Computed values

With LDA, we obtain for the Rb5Cl4I (100) surface (C2/m) (6.8 Å film) (remark: doubtful: it includes the strain energy of another functional's geometry) a specific surface energy of 0.46 J m-2.
With PET-MAD-S 1.6+D3(BJ) (machine-learned potential), we obtain for a sheet of InS (R-3m) (2 layers) a cleavage energy E_cl of 0.32 J m-2.
Calculations on the (110) surface of Mg3TiNi4 (P4/mmm) (8.4 Å film) with r²SCAN yield a specific surface energy of 1.47 J m-2.
With PET-OMat-S (machine-learned potential), we obtain for a neutral Sc vacancy (13-fold site) in Sc3ZnN (Imma) (30-atom cell, from the pure elements) a formation energy of 2.65 eV.
Calculations on the (10-10) surface of Cu2Sb3 (R-3c) (8.1 Å film) with MACE-MPA-0 (machine-learned potential) (remark: doubtful: the cells may differ in a second way, such as a distortion that only some of them made, so their differences needn't come from the stated change) yield a specific surface energy of 0.41 J m-2.
With vdW-DF, we obtain for K substituting for La (3-fold site) in La7Pt2Te2 (Imm2) (1 in 21) a density of states N(E) averaged over approximately E_F ± 0.4 eV of 1.092 states/eV per atom.
Calculations on Hg substituting for Au (next to 4 In and 4 Sb) in Au3In3BiSb2 (P3m1) (1 in 12) with r²SCAN-L yield a density of states N(E) averaged over approximately E_F ± 0.4 eV of 0.411 states/eV per atom.
Calculations on the Sr2MgS3 (10-10) surface (P-3m1) (7.0 Å film) with r²SCAN yield a specific surface energy of 0.85 J m-2.
Calculations on the Y2NiGe (010) surface (P2_1/m) (6.1 Å film) with GGA-PBEsol yield a work function Φ of 3.39 eV.
Calculations on K3Na2I5 (Immm) with r²SCAN+D3(BJ)-ATM yield a calculated largest E_g near the Fermi energy of 4.355 eV and a calculated E_LUMO − E_HOMO of 4.355 eV.
Measurements on PbZrO3 (Pbam) find a density of 8.3 g/cm³. With HSE, we obtain for PbZrO3 (R-3c) a cell parameter a of 5.850 angstrom, a unit-cell edge length c of 14.24 angstrom, a calculated density of 8.177 g/cc, a mean nearest-neighbor separation of 2.188 angstrom and a mean nearest-neighbour (NN) distance of zirconium for a coordination number of 6 of 2.097 angstrom.
Calculations on Mg6IrBi2 (P31m) with HSE yield a density of states N(E) averaged over approximately E_F ± 0.4 eV of 0.241 states/eV per atom.
Calculations on the CaMgSb (100) surface (I4/mmm) (8.8 Å film) with HISS (remark: doubtful: the gap is so narrow that the bands may be crossed or inverted) yield a calculated bandgap of 0.10 eV.
With GGA-PBEsol, we obtain for the Fe3B2 (101) surface (P4/mbm) (7.5 Å film) a net magnetization of 1.01 μB/atom.
With LDA, we obtain for a neutral Ge monovacancy (site 1 of 2) in Ge2Si5 (I-4m2) (70-atom cell) (remark: doubtful) a net μ_spin per cell of 0.206 μ_B and a highest spin moment of any atom of 0.033 μ_B.
With HSEsol, we obtain for the KSmF4 (001) surface (Pnma) (15.3 Å film) a highest spin moment of any atom of 4.892 μ_B.
Calculations on SrCaPtCuAl4 (Pm) with HSE yield a cell volume per atom of 20.9 Å³ per atom.
Calculations on neutral As on the S site in LaAsS (Pnma) (48-atom cell, from the pure elements) with GGA-PBEsol yield a formation energy of 2.93 eV.
Calculations on the SrIr4In6 (001) surface (I-42m) (15.0 Å film) with r²SCAN yield a density of states N(E) averaged over approximately E_F ± 0.2 eV of 0.652 states/eV per atom.
With GGA-PBEsol, we obtain for Ag substituting for Cu in CaCu2O3 (Pmmn) (1 in 16) a substitution energy of 0.94 eV.
With mBEEF, we obtain for a neutral O monovacancy (site 4 of 5) in LiMnPO5 (P-1) (32-atom cell) a net μ_spin per cell of 0.000 μ_B and a highest spin moment of any atom of 3.587 μ_B.
With r²SCAN, we obtain for V3CrPt12 (Im-3m) a bulk elastic modulus of 249 GPa.
With HSE, we obtain for Si2GeO6 (C2) a cell volume per atom of 13.4 Å³ per atom.
Calculations on the neutral Ir self-interstitial in La2Ir4Sn3Ge (P-4m2) (30-atom cell, from the pure elements) with r²SCAN+SOC (remark: doubtful: it includes the strain energy of another functional's geometry) yield a formation energy of 1.21 eV.
With r²SCAN, we obtain for neutral Ti on the Co site in Ti2CrCo (P4/mmm) (32-atom cell) a density of states N(E) averaged over approximately E_F ± 0.4 eV of 0.946 states/eV per atom.
With mBEEF, we obtain for Hg substituting for Al (next to 1 As and 3 P) in Al6P5As (C222) (1 in 24) (remark: doubtful: it includes the strain energy of another functional's geometry) a substitution energy of 2.94 eV.
Calculations on Hf3TiZn (Cmcm) with BEEF-vdW (remark: doubtful: it includes the strain energy of another functional's geometry) yield an energy relative to the composition-weighted average of Ti4Zn and Hf4Zn in their I4/mmm forms of 24.76 meV per atom.
Calculations on Ge substituting for Al in MnAlF5 (Cmcm) (1 in 6) with r²SCAN (remark: doubtful: two programs disagree under PBEsol) yield a unit-cell edge length c of 9.576 angstrom.
With r²SCAN, we obtain for Ca2GdYLi4Pb4 (C2/m) a density of states N(E) averaged over approximately E_F ± 0.4 eV of 0.387 states/eV per atom, a near-E_F spin polarization of -4.03 %, a highest spin moment of any atom of 7.206 μ_B and an energy relative to the composition-weighted average of CaYLi2Pb2 and CaGdLi2Pb2 in their P-3m1 forms of -0.224 meV per atom.
Calculations on Li3CdTi4Al4Ga4 (Fmm2) with r²SCAN yield a formation energy from the elements of -0.33 eV per atom.
With GGA-PBEsol, we obtain for neutral Cd on the Te site (next to 3 Cd and 1 Zn) in CdZnTe2 (R3m) (under -3% of biaxial strain in the (0001) plane ({111} on the underlying cubic axes), 28-atom cell, from the pure elements) a formation energy of 1.97 eV.
Calculations on neutral W on the Ta site (site 1 of 2) in TaWMoP3 (Pmm2) (48-atom cell, from the pure elements) with GGA-PBEsol yield a formation energy of 1.10 eV.